Calculated properties

compound & symmetry & method & result \\
\hline
La$_2$Pt$_3$AgGa$_4$ & P$\bar{4}$m2, #115 & r2SCAN & width of the energy range where the principal components of Re ε differ in sign 0.00 eV; average imaginary part of the interband relative permittivity (800–2500 nm) 44 \\
Cu$_2$InSn & Pmm2, #25 & r2SCAN & Re(ε) at 633 nm -19; imaginary part of the dielectric function at 633 nm 20 \\
TiVCo & Amm2, #38 & r2SCAN & Co–Co nearest-neighbor distance 2.33 Å; minimum vanadium–cobalt bond distance d$_{min}$ 2.33 Å; minimum titanium–cobalt bond distance d$_{min}$ 2.72 Å; Ti–Ti nearest-neighbor distance 2.74 Å \\
SrAuO$_2$ & Pmma, #51 & r2SCAN & absorption cross section per unit volume of a small sphere in water from 400 to 700 nm 26 μm²/μm³; absorption cross section per unit volume of a small sphere in water from 700 to 1350 nm 0.42 μm²/μm³ \\
Zr$_2$CrIn & P4/mmm, #123 & r2SCAN & average partial charge on zirconium by Bader partitioning 0.94 e; average partial charge on chromium by Bader partitioning -0.89 e; average partial charge on indium by Bader partitioning -0.99 e \\
SrRh2Al10 & Cmcm & r2SCAN & Re(ε) at 633 nm 1.6; imaginary part of the dielectric function at 633 nm 37 \\
ScMgMo & P4/nmm, #129 & r2SCAN & plasma frequency ω$_p$ 3.99 eV; Fermi velocity v$_F$ (rms) 4.37 ×10⁵ m/s; ρλ 14.5 ×10⁻¹⁶ Ω m²; plasma frequency along the direction where it is lowest 2.76 eV; maximum Drude plasma frequency 4.48 eV; ρλ product along the best axis 12.2 ×10⁻¹⁶ Ω m² \\
Sc$_2$CoZn & P4/mmm, #123 & r2SCAN & log-log slope of magnetic moment versus volume 1.26; incompressibility K 87.8 GPa \\